When a (11-20) slab of Mg2InN (thickness ≈ 8 Å, indices referred to the ordered cell, Al substituted for the outermost In) is calculated with DFT (PBEsol) (remark: doubtful), the density of states within about 0.2 eV of the Fermi level is 0.247 states/eV per atom.

When the (110) CrIr5 surface (#123) (t_film = 5.7 Å) is calculated with EV93, the density of states within about 0.2 eV of the Fermi level is 1.348 states/eV per atom, the spin polarisation near the Fermi level is 7.42 % and the largest spin moment on one atom is 2.966 μB.